DD-PBE0 on HSE06 geometries run on cubic diamond (carbon), substitutional Co (Co_C), charge 0, spin 1/2, about C2v symmetry, nucleus: C with 4 C at 1.52 to 1.55 Å, 3.91 Å from the atom with the most spin, mean of 2 alike finished: isotropic ¹³C hyperfine coupling a = 23.9 MHz, axial ¹³C hyperfine coupling b (A∥ = a + 2b) = 2.89 MHz, net spin on the atom (in its Voronoi cell) = 0.022 electrons
r2SCAN on HSE06 geometries run on beta-silicon carbide, substitutional Ru on the Si site (Ru_Si), 3C polytype, charge +1, spin 1/2, about D2d symmetry, nucleus: C with 4 Si at 1.88 to 1.89 Å, 4.75 Å from the atom with the most spin, mean of 4 alike (remark: in a test radical the isotropic part was over 25% off the all-electron value) finished: isotropic ¹³C hyperfine coupling a = 4.25 MHz, axial ¹³C hyperfine coupling b (A∥ = a + 2b) = 1.01 MHz